DFT results

Compound; Space group; Case; expt.; Method; Remark; Electron effective mass m* [m0]
CuHfNS; No. 166; -; -; DFT-PBEsol; -; 0.79
LiSc2BiO6; R3; R3 order with 12% unlike pairs; -; DFT-PBEsol; -; 0.41
CBrN; R3m; -; -; DFT (LDA); -; 0.95
MgHgZnS3; Imm2; -; -; GLLB-SC; -; 0.20
LuWN₃; No. 161; -; -; DFT (r2SCAN); -; 0.56
BaSi₇P₁₀; No. 1; (001) biaxial strain, ε = +0.8%; -; DFT (r2SCAN); -; 0.36
ordered MgSn₀.₅Ge₀.₅S₃; No. 146; -; -; r²SCAN+D3(BJ); -; 0.65
FeN₃O₃Br; No. 186; at a pressure of 3 GPa; -; r²SCAN+D3(BJ); doubtful; 4.68
H₂Ca₂O₃; No. 164; under uniaxial strain of +0.8% in the [112̄0] direction; -; GLLB-SC; -; 0.58
C₆F₆; No. 14; -; -; r²SCAN+D3(BJ)-ATM; -; 0.68
21R-SiC; R3m; at 8 GPa; SiC (alpha, wurtzite, P63mc) at ambient pressure: electron mass = 0.6 m_e (300 K); GFN1-xTB (tight binding); -; 0.58
AlB₄N₅; No. 82; under uniaxial strain of +1.5% in the [001] direction; -; hybrid DFT (HSE06); -; 0.39
Sn₂Mg₃S₄Se; No. 160; -; -; EV93; -; 0.89
C6H12N3OP; R3m; at 8 GPa; -; PBEsol+D3(BJ); -; 0.90
NaClF; No. 139; (110) biaxial strain, ε = +0.8%; -; PBEsol+D3(BJ); -; 1.01
PbCd₃S₄; No. 6; (001) biaxial strain, ε = +1.5%; -; LAK; -; 0.31
Sr₂LuIn₃O₈; No. 166; -; -; hybrid DFT (HSE06); -; 0.33
C₃I₃N₃; No. 167; -; -; DFT (LDA); -; 1.18
ordered AlTeBr₀.₂₅Cl₀.₂₅I₀.₅; No. 1; -; -; DFT (LDA); -; 0.39
PbHg₂S₂Se; No. 5; using the CdHg₂S₂Se cell parameters; -; r²SCAN+rVV10; -; 0.32
SnS; P21/m; +1% biaxial strain in the (001) plane; unstrained SnS (orthorhombic, Pnma): electron mass = 0.45 m_e (density-of-states); rSCAN; -; 0.22
monoclinic ZrO₂; No. 14; +6.75% [100]/[010] shear strain; -; mBJ; -; 2.27
CO₂; No. 136; -; -; DFT (r2SCAN); -; 0.70
rhombohedral BiFeO₃; No. 161; +1.8% [0001]/[112̄0] shear strain; -; r²SCAN+rVV10; -; 3.10